First-principles data

Calculations on an O atom (bonded to 2 Ga and 1 Zn; 3.44 Å from the defect) at interstitial H (charge +1; as a hydroxyl; nearest metals Ga at 2.3 Å, Ga at 2.6 Å, In at 2.7 Å, Ga at 2.9 Å and Ga at 3.1 Å) in low-density a-InGaZnO$_4$ (ρ = 4.75 g/cm³) with r²SCAN (remark: such values missed their lab check; a learned potential made the glass; includes a lasting rearrangement of the glass) yield a ¹⁷O quadrupolar coupling constant C_Q of 4.79 MHz and an asymmetry parameter of the nuclear quadrupole interaction of 0.59.